{"formula": "(001)-oriented scheelite lutetium phosphate surface", "case": "11.0-Å-thick slab", "xc": "DFT-r2SCAN", "surface energy [J/m2]": 0.89}
{"formula": "NbVMo₂", "sg": "Fm3̄m, No. 225", "xc": "DFT-r2SCAN", "volume [Å³/atom]": 15.5}
{"formula": "(010)-oriented Rb₂Si₂Se₅ surface", "sg": "C2/c, No. 15", "case": "8.0-Å-thick slab", "xc": "DFT-PBEsol", "ionization potential [eV]": 5.10}
{"formula": "HgPo", "sg": "P3121", "case": "(10-10) surface, 9.3 Å film", "xc": "rev-vdW-DF2", "remark": "doubtful: it includes the strain energy of another functional's geometry", "surface energy [J/m2]": 0.52}
{"formula": "MgSn₄Te₅", "sg": "C2/m, No. 12", "case": "Pb replacing Sn (Pb_Sn) (site 2 of 2), 1 of 12 replaced", "xc": "N12", "remark": "doubtful: it includes the strain energy of another functional's geometry", "substitution energy [eV]": -0.11}
{"formula": "(110)-oriented Ti₂NbIn surface", "sg": "P4/mmm, No. 123", "case": "9.4-Å-thick slab", "xc": "r2SCAN+SOC", "work function [eV]": 4.44}
{"formula": "Cd₆Zn₂SSe₇", "sg": "P3m1, No. 156", "case": "neutral Zn on the Cd site (Zn_Cd) (site 3 of 6), 48 atoms per supercell, pure elements as reference", "xc": "DFT-r2SCAN", "formation energy [eV]": -0.18}
{"formula": "(010)-oriented orthorhombic silver indium selenide surface", "case": "12.8-Å-thick slab", "xc": "PBEsol+D3", "remark": "doubtful: it includes the strain energy of another functional's geometry", "surface energy [J/m2]": 0.51}
{"formula": "(110)-oriented Na₂LiCoH₆ surface", "sg": "Fm3̄m, No. 225", "case": "7.4-Å-thick slab", "xc": "DFT-r2SCAN", "ionization potential [eV]": 4.74}
{"formula": "PbSnS2", "sg": "P3m1", "case": "Sb substituting for Pb, 1 in 9", "xc": "rVV10", "density of states within about 0.4 eV of the Fermi level [states/eV per atom]": 0.182}
{"formula": "(010)-oriented Mn₂Co₃Al surface", "sg": "Cmmm, No. 65", "case": "17.8-Å-thick slab", "xc": "DFT-r2SCAN", "magnetic moment [μB/atom]": 1.53}
{"formula": "PdNi4", "sg": "C2/m", "xc": "DFT-PBEsol", "volume [Å³/atom]": 11.3}